DFT results

Q: What does ωB97X-D3(BJ) give for the gas-phase abstraction Al(CH3CH(CH3)O)(CH3)2 + O → Al(CH3CH(CH2)O)(CH3)2 + OH?
A: The length of the reacting C–H bond in the first reactant is 1.10 Å, the Mayer bond order of the reacting C-H bond in the first reactant is 0.97, the atomic charge of Al in the first reactant from Hirshfeld population analysis is 0.61 e and the q_Hirshfeld(C) at the reaction site in the first reactant is -0.12 e.

Q: What does ωB97X-D3(BJ) give for the bimolecular oxidative-addition reaction between Pt(CH₃)₂(CO)₂(g) and CH₄(g) producing PtH(CH₃)₃(CO)₂(g) (remark: the path may end in a higher isomer of the product)?
A: The d(C–H) of the broken bond in the product is 3.78 Å, the BO_Mayer(C–H) of the broken bond in the product is 0.14, the length of the newly formed Pt–C bond in the product is 2.16 Å, the product Mayer bond order for the newly created Pt–C bond is 0.74, the length of the newly formed Pt–H bond in the product is 1.63 Å and the product Mayer bond order for the newly created Pt–H bond is 0.76.

Task: estimate the ωB97X-D3(BJ) result for the abstraction reaction Al(C₂H₅)₃ + O → Al(C₂H₄)(C₂H₅)₂ + OH in the gas phase.
Answer: length of the reacting C–H bond in the first reactant 1.10 Å, Mayer bond order of the reacting C-H bond in the first reactant 0.96, atomic charge of Al in the first reactant from Hirshfeld population analysis 0.57 e and q_Hirshfeld(C) at the reaction site in the first reactant -0.12 e

Task: estimate the ωB97X-D3(BJ) result for the vapour-phase abstraction Al(CH₃CH(CH₃)O)(CH₃)₂ + Br → Al(CH₃CH(CH₂)O)(CH₃)₂ + HBr.
Answer: length of the reacting C–H bond in the first reactant 1.10 Å, Mayer bond order of the reacting C-H bond in the first reactant 0.97, atomic charge of Al in the first reactant from Hirshfeld population analysis 0.61 e and q_Hirshfeld(C) at the reaction site in the first reactant -0.12 e

Task: estimate the ωB97X-D3(BJ) result for the gas-phase abstraction MoO2(acac)2 + OH → MoO2(CH3C(O)CHC(CH2)O)(acac) + H2O (acac: acetylacetonate).
Answer: length of the reacting C–H bond in the first reactant 1.10 Å, Mayer bond order of the reacting C-H bond in the first reactant 0.95, atomic charge of Mo in the first reactant from Hirshfeld population analysis 0.93 e and q_Hirshfeld(C) at the reaction site in the first reactant -0.11 e

Task: estimate the ωB97X-D3(BJ) result for the transition state of the gas-phase abstraction Co(tmeda)Cl2 + O → Co(CH3N(CH2)CH2CH2N(CH3)CH3)Cl2 + OH (doublet path; tmeda: tetramethylethylenediamine) (remark: spin-contaminated).
Answer: breaking C–H bond length 1.32 Å, Mayer bond order (MBO) of the C–H bond being broken 0.52, length of the developing oxygen–hydrogen bond 1.17 Å and Mayer bond order of the developing oxygen–hydrogen bond 0.51

Q: What does ωB97X-D3(BJ) give for the reactant complex of the gas-phase abstraction Ir(MeCp)(chd) + F → Ir(cyclo[C(CH2)CHCHCHCH])(chd) + HF (doublet; chd: 1,3-cyclohexadiene)?
A: The r(C–H) of the scissile bond is 1.10 Å, the Mayer bond order of the C–H bond broken in the reaction is 0.95, the r_F–H (bond formed during the reaction) is 2.67 Å and the Mayer bond order of the new F–H bond made by the reaction is 0.00.